Task: estimate the DFT-r2SCAN result for SrPt₂P₂ (space group P4/nmm).
Answer: worst-axis ρ0λ 26.2 ×10⁻¹⁶ Ω m²

Q: What does r²SCAN+rVV10 give for Ce7FeBr12 (space group R-3)?
A: The hole effective mass along the c axis is 2.0 mₑ.

Q: What does DFT-r2SCAN give for BaMg₆Zn₂ (space group P4/mmm)?
A: The wavelength of the reflectance dip is 610 nm and the reflectance at the dip is 71 %.

Q: What does r²SCAN+rVV10 give for AgSbSe (space group Pnma)?
A: The Sb–Se nearest-neighbor distance is 2.57 Å and the Ag–Se nearest-neighbor distance is 2.62 Å.

Q: What does DFT-r2SCAN give for Ni₂AuSe₄ (space group P1̄)?
A: The DOS(EF) (with SOC) is 0.58 per eV per atom.

Q: What does DFT-r2SCAN give for Nb2Ni2Pd (space group P4/mbm)?
A: The CIE 1976 lightness is 79, the CIELAB a* (+ red, − green) is -3, the CIE b* is -5 and the chroma in the CIE L*a*b* colour space is 5.

Q: What does DFT-r2SCAN give for Ta₃CoAl₂N (space group Fd3̄m)?
A: The magnitude of CQ(Co) is 47.2 MHz, the highest NQR transition frequency for Co is 10.1 MHz, the electric field gradient Vzz at Al is 0.50 ×10²¹ V/m², the η of the EFG at Al is 0.07, the magnitude of CQ(Al) is 1.78 MHz and the highest NQR transition frequency for Al is 0.532 MHz.

Q: What does r²SCAN+rVV10 give for Sn2SF2 (space group C2/m)?
A: The Sn–F nearest-neighbor distance is 2.11 Å and the Sn–S nearest-neighbor distance is 2.60 Å.

Task: estimate the DFT-r2SCAN result for Sr₂PdCu₄Si₃ (space group P4̄m2).
Answer: worst-axis ρ0λ 38.5 ×10⁻¹⁶ Ω m²

Task: estimate the r²SCAN+rVV10 result for lithium scandium bromide (space group C2).
Answer: average Li Bader charge 0.91 e, average Sc Bader charge 1.93 e and average Br Bader charge -0.78 e

Q: What does DFT-r2SCAN give for Pd₅Ga₂Sn (space group I4/mcm)?
A: The plasma frequency is 4.75 eV, the RMS Fermi velocity is 6.36 ×10⁵ m/s, the ρ0λ product is 14.5 ×10⁻¹⁶ Ω m², the minimum plasma frequency is 4.28 eV, the maximum plasma frequency is 4.96 eV and the ρλ along the most favorable axis is 13.4 ×10⁻¹⁶ Ω m².

Q: What does DFT-HSE06 give for TlMn₂SnO₆ (space group P1)?
A: The calculated smallest direct gap is 1.19 eV and the calculated Eg^SOC is 1.10 eV.